Compound  Space group  Theory  Result
CrRh3  Pm-3m  r2SCAN  average net Bader charge per Cr atom 1.03 e; average net Bader charge per Rh atom -0.34 e
triclinic Ba2Co4O7Cl  P-1  r2SCAN+U  average net Bader charge per Ba atom 1.59 e; average net Bader charge per Co atom 1.48 e; average net Bader charge per Cl atom -0.85 e; average net Bader charge per O atom -1.18 e
orthorhombic Y2Bi  Pnma  r2SCAN+rVV10  average net Bader charge per Y atom 1.06 e; average net Bader charge per Bi atom -2.13 e
SrTiOsO6  C2  r2SCAN  average net Bader charge per Sr atom 1.71 e; average net Bader charge per Ti atom 2.31 e; average net Bader charge per Os atom 2.57 e; average net Bader charge per O atom -1.10 e